DFT results

BaPdO3 in P63/mmc / GW (G0W0@r²SCAN) / computed VBM–CBM gap 3.04 eV
Cu₃SnTe₄ in I4̄2m / HSE06 hybrid DFT / computed VBM–CBM gap 0.00 eV
AsGa₂P in R3̄m / N12-SX / computed VBM–CBM gap 1.30 eV; vs measured: GaP0.5As0.5 (alloy, F-43m): band gap 2.05 eV
MgZr2Ti in P4/mmm / N12-SX / computed VBM–CBM gap 0.00 eV